Computed values

Calculations on the band of the bend of NH bonded to two Si (mixed with the antisymmetric Si-N stretch of NH bonded to two Si; the higher in wavenumber of 2 such; 2 modes per cell) at the reacting site after the step N-H* + HfCl4 → N-HfCl3* + HCl on β-Si₃N₄(0001) with surface densities of 6.0 nm⁻² for NH₂ and 6.0 nm⁻² for NH (in-plane cell area of 1.5 nm²) with r²SCAN+rVV10 (remark: not checked against measurements; the product may have lower forms) yield an IR intensity per cell with the field normal to the surface of 18 km/mol.
With r²SCAN+rVV10, we obtain for the band of the O-H stretch of OH bonded to Si (one mode per cell) at the reacting site after the step O-HfBr3* + NH3 → O-HfBr2(NH2)* + HBr (earlier: HfBr4 binds at O-H and loses Br as HBr) on alpha-cristobalite SiO₂ (101) surface carrying 4.9 × 10¹⁴ single silanols/cm² (in-plane cell area of 1.6 nm²) (remark: not checked against measurements; the product may have lower forms) an IR intensity per cell with the field normal to the surface of 7.3 km/mol.
Calculations on the band of the skeletal bend at C bonded to O and Ru (mixed with the symmetric Ru-C stretch of C bonded to O and Ru; skeletal bend at Ru bonded to three Al and six C; the highest in wavenumber of 3 such; 2 modes per cell) at the reacting site after the step Ru(dmbd)(CO)3 → Ru(dmbd)(CO)2* + CO* (dmbd = 2,3-dimethylbutadiene) on pristine Al(111) slab (in-plane cell area of 1.1 nm²) with rev-vdW-DF2 (remark: not checked against measurements; the product may have lower forms) yield an IR intensity per cell with the field normal to the surface of 19 km/mol.
Calculations on the band of the bend of OH bonded to two Al (mixed with the bend of OH bonded to two Al and Ru; the lower in wavenumber of 2 such; one mode per cell) at the reacting site after the step O-H* + Ru(EtCp)2 → O-Ru(EtCp)* + EtCpH on (0001)-oriented α-Al₂O₃ with a hydroxylated surface (15.3 bridging OH sites/nm²) (in-plane cell area of 1.4 nm²) with r²SCAN+rVV10 (remark: not checked against measurements; the product may have lower forms; less sure, as it couples to atoms that were held) yield an IR intensity per cell with the field normal to the surface of 0.3 km/mol.
Calculations on the band of the bend of OH bonded to Ga and In (the higher in wavenumber of 2 such; one mode per cell) at the reacting site before the step O-H* + O-MoO2Cl* → (O)2MoO2* + HCl (earlier: MoO2Cl2 binds at O-H and loses Cl as HCl) on amorphous InGaZnO₄ with 6.9 OH/nm² (in-plane cell area of 1.2 nm²) with r²SCAN+rVV10 (remark: not checked against measurements; one small patch, and a learned potential made the glass) yield an IR intensity per cell with the field normal to the surface of 0.4 km/mol.
Calculations on the band of the torsion of CH3 bonded to N (the higher in wavenumber of 2 such; 6 modes per cell) at the reacting site after the step Ta(NMe2)5 → Ta(NMe2)4* + NMe2* on pristine Ru(0001) slab (in-plane cell area of 1.0 nm²) with rev-vdW-DF2 (remark: not checked against measurements; the product may have lower forms) yield an IR intensity per cell with the field normal to the surface of 0.3 km/mol.
Calculations on the band of the symmetric Ge-Si stretch of Si bonded to two Cl and two Ge (mixed with the symmetric Si-Cl stretch of Cl bonded to Si; one mode per cell) at the reacting site after the step SiCl2(g) → SiCl2* (at the two atoms of one dimer (bare Ge and bare Ge)) on otherwise H-terminated Si(001)-2×1 (in-plane cell area of 2.4 nm²) with PBEsol (remark: not checked against measurements; the product may have lower forms; less sure, as it couples to atoms that were held) yield an IR intensity per cell with the field normal to the surface of 2.3 km/mol.
With PBEsol, we obtain for the band of the bend of CH bonded to two C and Ru (mixed with the bend of CH bonded to two C and Ir; the 3rd highest in wavenumber of 6 such; 3 modes per cell) at the reacting site after the step RuCp2 → Ru(C5H5)* + C5H5* on (2×2)-O/Ir(111), 0.25 ML in fcc hollow sites (in-plane cell area of 1.0 nm²) (remark: not checked against measurements; the product may have lower forms) an IR intensity per cell with the field normal to the surface of 0.5 km/mol.